Computed values

amorphous 4:2:3 indium-gallium-zinc oxide, In atom (with a share of the trapped electrons; neighbours O at 2.09, 2.16 and 2.33 Å; nearest metal Zn at 2.63 Å; 4.2 Å from the defect) at interstitial H (charge -1; as a hydroxyl; nearest metals Ga at 2.2 Å, Zn at 2.2 Å, Ga at 2.5 Å, Zn at 2.6 Å and In at 3.1 Å) by DFT-r2SCAN (remark: such values missed their lab check, which had only other elements; a learned potential made the glass; metals trap two of the electrons, and in HSE06 such forms are almost never as stable as charge +1; includes a lasting rearrangement of the glass) -> quadrupole coupling C_Q of ¹¹⁵In -418 MHz, field-gradient asymmetry η 0.47
aqueous oxidation of the Si-Sb bond of SiH2(OH)-SbH2 (a cluster model of antimony-doped silicon) by H2O2, with 3 extra water molecules treated explicitly, 1 mol L⁻¹ etchant, oxidation via a multistep mechanism by LC-ωPBE-D3(BJ)/SMD//B3LYP-D4 (remark: this method missed its lab check) -> Gibbs energy of the reactant complex relative to the separated reactants (25 °C) 24.7 kJ/mol, Gibbs energy of the first intermediate relative to the separated reactants (adduct, 25 °C) 77.4 kJ/mol, Gibbs energy of the second transition state relative to the separated reactants (Si-Sb breaks, 25 °C) 86.6 kJ/mol, Gibbs energy of the second intermediate relative to the separated reactants (with the bond broken and a new group on the center, 25 °C) 75.1 kJ/mol, Gibbs energy of the third transition state relative to the separated reactants (Sb-O forms, O-O breaks and H transfer, 25 °C) 107.4 kJ/mol, Gibbs energy of the product complex relative to the separated reactants (25 °C) -401.8 kJ/mol
gaseous Bi(OtBu), name: (tert-butoxo)bismuth by ωB97X-D3(BJ) -> zero-point energy 3.415 eV
InGaZnO₄ with an amorphous structure, In atom (neighbours O at 2.15, 2.21, 2.22 and 2.25 Å; H at 2.09 Å; nearest metal Zn at 2.97 Å; 1.85 Å from the defect) with the most spin in its sphere at an O vacancy holding one H (charge 0; as H on metal; the missing O was bonded to 1 In, 1 Ga and 1 Zn; nearest metals In at 1.9 Å, Zn at 2.0 Å, Ga at 2.3 Å, In at 2.8 Å and In at 3.5 Å) by LAK on r2SCAN geometries (remark: a learned potential made the glass; it may ionize in a larger cell; this form is never the stable one in HSE06) -> net s spin on the atom (in its PAW sphere) 0.109 electrons, net p spin on the atom (in its PAW sphere) 0.055 electrons, net d spin on the atom (in its PAW sphere) 0.004 electrons
interstitial N in a stack of orthorhombic Hf0.5Zr0.5O2 between W(001) electrodes with 6.0 more O per nm², site: outer electrode plane at interface 1, sheet concentration: 7.5×10¹³/cm² by DFT-HSE06 (remark: one site in one model; not checked against measurements) -> formation energy at the electrode's Fermi level (against N2 molecules) -1.68 eV
As in place of one Co atom in the top plane of the ferromagnetic Co(0001) surface by RPBE on rescaled rev-vdW-DF2 geometries (remark: the same calculation in rev-vdW-DF2 missed its lab check on pure metals) -> substitution energy (As taken from gaseous AsH3 minus 3/2 H2, Co returned to ferromagnetic solid Co) -1.67 eV, segregation energy (from the like site 4.0 Å deep, negative if this site is favored) -1.39 eV
layered hexagonal AlN co-doped with 8.33 cat% Ca and 8.33 cat% Si, held flat, Al₄₀Ca₄Si₄N₄₈ SQS supercell, one configuration, coherent with wurtzite (0001) at -2% biaxial strain by r2SCAN+rVV10 (remark: not checked against measurements) -> lattice constant a 3.078 Å, lattice constant c 4.676 Å
bare Cu(111), C atom (in C5H5; bonded to H and 2 C) of reacted MgCp2 (split into C5H5Mg (on Cu) and C5H5 (on Cu)), coverage 1.14 per nm² by r2SCAN on r2SCAN+rVV10 geometries (remark: other products may be lower) -> Bader charge of C (ground state) -0.17 e, Bader charge of C (with the core hole, counting its charge) -1.23 e, adsorbate's gain of Bader electrons with the core hole (which overstates the charge transfer) 0.67
CuAl2 in I4/mcm, free-standing 0.57 nm thick (110) film, 5 atomic layers, both faces Al-terminated and cut 1.35 Å above the next Al layer, with 4.9 Cl atoms/nm² adsorbed in an ordered layer on the top face by DFT-r2SCAN -> relaxed interlayer spacing (layers 1 and 2 from the top) 1.398 Å, relaxed interlayer spacing (layers 2 and 3 from the top) 0.647 Å, relaxed interlayer spacing (layers 3 and 4 from the top) 0.990 Å
amorphous SiO₂ surface with an OH density of 4.1 nm⁻², tetrakis(tert-butoxo)hafnium adsorbed on a full inhibitor layer of trimethoxy(propyl)silane (bound by Si(nPr)(OMe)3 + H* → SiC5H13O2* + CH4O; 2.8 per nm²), less one molecule per cell,, surface cell area 1.45 nm² by ωB97M-V//r2SCAN+rVV10 (remark: not checked against measurements; crowded by its periodic images; one patch of a glass that a learned potential made; the slab has a lower form) -> molecular adsorption energy (negative if bound) -1.14 eV
fluorinated (010) face of β-phase Ga₂O₃ in a rearranged configuration with both terminal and bridging F atoms, after adsorbing 0.7 molecules of HF per square nanometer, removal of one surface atom as GaF3(g), 1.37 nm² supercell by RPBE//r2SCAN+rVV10 (remark: not checked against measurements; a rebuilt layer, which a real surface needn't reach; an upper bound) -> removal energy (at the easiest site found, with any ligands taken from the surface) 2.08 eV
Zn in place of one Rh atom 1.2 Å below the Rh(110) surface by rev-vdW-DF2 (remark: this method missed its lab check on pure metals) -> substitution energy (Zn taken from solid Zn, Rh returned to solid Rh) -0.68 eV, segregation energy (from the like site 5.2 Å deep, negative if this site is favored) -0.21 eV
amorphous indium gallium oxide with an atomic In:Ga ratio of 3:1, Ga atom (bonded to 5 O; 2.86 Å from the defect) at interstitial H (charge +1; as a hydroxyl; nearest metals In at 2.8 Å, Ga at 2.9 Å, In at 2.9 Å, In at 3.1 Å and In at 3.1 Å) by DFT-r2SCAN (remark: such values missed their lab check; a learned potential made the glass; includes a lasting rearrangement of the glass) -> quadrupole coupling C_Q of ⁷¹Ga 7.4 MHz, field-gradient asymmetry η 0.60
excess fluorine atom in a-Ta₃₆Si₁₄N₅₀, in one cell, at the most stable site, with nearby atoms Si 1.70, Ta 2.20, N 2.45 Å away, without zero-point energy by DFT-r2SCAN (remark: not checked against measurements; a cell of the glass isn't fully settled; a learned potential made the glass) -> solution energy at the most stable site (per atom, from F2 gas) -3.87 eV
lone Fe atom on a free-standing 1H-MoS₂ sheet, one layer thick, with Re substituting for one Mo by HSE06+rVV10 on r2SCAN+rVV10 geometries (remark: not checked against measurements) -> barrier to pass through the sheet from where it lands 1.82 eV
In₂O₃ with an amorphous structure, In atom (neighbours O at 2.08, 2.13, 2.15, 2.18 and 2.20 Å; nearest metal In at 3.25 Å; 2.57 Å from the defect) at interstitial H (charge +1; as a hydroxyl; nearest metals In at 2.6 Å, In at 2.6 Å, In at 2.7 Å, In at 3.1 Å and In at 3.3 Å) by DFT-r2SCAN (remark: not checked against measurements; a learned potential made the glass; without the cell's charged background, about 0.2 eV higher per unit of positive charge; with the core hole its sign may differ) -> initial-state In 1s binding-energy shift (relative to its element's mean in the defect-free film) 0.14 eV, initial-state In 1s binding-energy shift (relative to the same atom without the defect) 0.38 eV
C-type yttrium oxide, O vacancy defect, total magnetic moment 0 μB for q = 0 and 1 μB for q = -1 by DFT-HSE06 (remark: such barriers missed their lab check, and real ones can be far lower) -> classical capture barrier from the configuration-coordinate curves (electron capture at charge 0) 0.08 eV, Marcus capture barrier (electron capture at charge 0) 0.08 eV
wurtzite ZnO in P63mc, As on O's site, neutral, 1 unpaired electron, 1e20 defects/cm³ by r2SCAN + T-matrix and Boltzmann transport (remark: this method missed its lab check; leaves out scattering by the defect's spin or reorientation) -> mean phonon-defect scattering rate from the mass change alone (1.5 THz) 0.85 ns⁻¹, mean phonon-defect scattering rate from the mass change alone (2 THz) 3.4 ns⁻¹, mean phonon-defect scattering rate from the mass change alone (3 THz) 15 ns⁻¹, mean phonon-defect scattering rate from the mass change alone (4 THz) 8.8 ns⁻¹
Li1 Rh3 in #44, at the r2SCAN equilibrium geometry, lattice constants ordered a < c < b by r2SCAN + Boltzmann transport with a constant mean free path (remark: this method missed its lab check; so anisotropic that a polycrystal's value can lie far from the mean) -> apparent carrier density from the size of the mean Hall coefficient at 295 K 6.89 ×10²² cm⁻³, Hall mobility at 295 K per nm of mean free path 1.39 cm²/(V s)
bare (100) face of TiN, bis(ethylcyclopentadienyl)ruthenium adsorbed on a full inhibitor layer of pyridine (bound by pyridine → C5H4N* + ½ H2; 4.5 per nm²), less one molecule per cell,, surface cell area 1.78 nm² by transition-state theory on r2SCAN+rVV10 (remark: not checked against measurements; its electronic state is in doubt; with estimated vibrations) -> Arrhenius activation energy of molecular desorption (250 °C) 0.55 eV, log10 of the prefactor of molecular desorption in s⁻¹ (250 °C) 18.2, log10 of the rate constant of molecular desorption in s⁻¹ (150 °C) 11.7, log10 of the rate constant of molecular desorption in s⁻¹ (250 °C) 13.0
4H-silicon carbide in #186, interstitial F complexed with C-site B, 4H polytype, charge +1, spin 1/2, on the quasi-cubic site of C, about Cs symmetry, nucleus: C with 4 Si at 1.84 to 1.91 Å, 2.92 Å from the atom with the most spin by r2SCAN on HSE06 geometries (remark: in a test radical the isotropic part was over 25% off the all-electron value) -> isotropic ¹³C hyperfine coupling a 31.0 MHz, axial ¹³C hyperfine coupling b (A∥ = a + 2b) 11.4 MHz
homogeneous gas-phase protolytic reaction between In(CH₃)₃ and N₂H₄ producing In(NH₂NH)(CH₃)₂ and CH₄ by ωB97M-V//ωB97X-D3(BJ) -> reaction enthalpy at 298 K -44.8 kJ/mol, Gibbs energy of reaction at 100 °C and 1 bar -33.6 kJ/mol, Gibbs energy of reaction at 200 °C and 1 bar -30.7 kJ/mol, Gibbs energy of reaction at 300 °C and 1 bar -28.0 kJ/mol, Gibbs energy of reaction at 400 °C and 1 bar -25.2 kJ/mol
polar orthorhombic HfO₂ (space group 29) with cation-site Mn at 6.25% and compensating O vacancies on 3.12% of the O sublattice, no applied stress, one SQS realization with cell contents Hf₃₀Mn₂O₆₂ by r2SCAN+rVV10 (remark: not checked against measurements) -> lattice constant a 5.223 Å, lattice constant b 5.011 Å, lattice constant c 5.071 Å
clean α-Al₂O₃(0001), I atom (bonded to Al of the surface) of reacted HI (split into I (on Al) and H (on O)), 0.73 nm⁻² coverage by PBEsol ΔSCF on r2SCAN+rVV10 geometries (remark: not checked against measurements; other products may be lower) -> core-level I 3d5/2 binding-energy shift (relative to I bonded to H in gaseous HI) -3.16 eV
CdSnO₃ (perovskite), space group Pnma, zero stress, pseudocubic axes with a ≤ b ≤ c by DFT-PBEsol (remark: the same calculation in r2SCAN+rVV10 missed its lab check; the gap is narrow, which makes responses unsure) -> soft-mode share of the ionic permittivity along a 0.11, soft-mode share of the ionic permittivity along b 0.11, soft-mode share of the ionic permittivity along c 0.91
silicon (100) surface in the 2×1 reconstruction with one hydrogen atom at each end of every dimer, etch step (*O)(*Si)(*SiH)SiH + HCl(g) → (*Si)(*SiH)SiHCl + *OH (HCl breaking the Si-O back bond; O inserted in one of its back bonds), cell area 1.18 nm² by r2SCAN+rVV10 -> change in the cell's outward dipole (at the transition state, from the surface before the step) -0.25 e Å, Hirshfeld charge of the reacting Si atom (at the transition state) 0.20 e, Hirshfeld charge of the reacting O atom (at the transition state) -0.20 e, Hirshfeld charge of the reacting Cl atom (at the transition state) -0.17 e, Hirshfeld charge of the reacting H atom (at the transition state) 0.13 e, change in the cell's outward dipole (with the products adsorbed, from the surface before the step) -0.13 e Å
dissociative electron attachment to gas-phase RhOBr yielding O⁻ and RhBr by CCSD(T)//ωB97X-D3(BJ) (remark: not checked against measurements; some of this molecule's thresholds have a large triples correction) -> thermochemical threshold energy at 0 K 2.52 eV
chain-C6 adsorbed on Si-terminated PtSi(011) (axes b < a < c), chain-C6: a chain of bare carbon atoms by r2SCAN+rVV10//rev-vdW-DF2 (remark: the same calculation in rev-vdW-DF2 missed its lab check) -> formation energy (against CH4(g) and H2(g)) 13.01 eV
β-silicon nitride, N-site Sb, most stable geometry for each charge state by DFT-HSE06 (remark: its two charges lie on unlike sites or axes; not checked against measurements) -> transition level above the valence band top at a hydrostatic volume change of -1.5% (+2/0) 1.848 eV, transition level above the valence band top at a hydrostatic volume change of +1.5% (+2/0) 1.963 eV, transition level above the valence band top at -2% biaxial strain in the (001) plane (+2/0) 1.439 eV, transition level above the valence band top at +2% biaxial strain in the (001) plane (+2/0) 2.390 eV, transition level above the valence band top at -1% strain under uniaxial stress along [100] in the most favourable orientation (+2/0) 1.734 eV, transition level above the valence band top at +1% strain under uniaxial stress along [100] in the most favourable orientation (+2/0) 1.889 eV
gaseous (ethyldimethylamine)trihydridoaluminium (AlH3(NEtMe2)), N atom (bonded to 3 C and Al), free molecule by HSE06 ΔSCF on r2SCAN+rVV10 geometries (remark: its lab check passed, but lacked some of these elements) -> core-level N 1s binding energy (from the vacuum level, calibrated to one measured line) 406.40 eV, core-level N 1s binding-energy shift (relative to N bonded to 3 H in gaseous NH3) 0.88 eV
gas-phase reaction Cu2(Me-amd)2 → 2 Cu(Me-amd), Me-amd: N,N'-dimethylacetamidinate by ωB97M-V//PBE0-D3(BJ) (remark: not checked against measurements; unsure, as CCSD(T) disagrees) -> dissociation enthalpy at 298 K 397.0 kJ/mol
titanium trialuminide in #139, Ti-site Ge by PBEsol on r2SCAN geometries (remark: not checked against measurements) -> solution energy (against bulk Ge and bulk Ti) 2.57 eV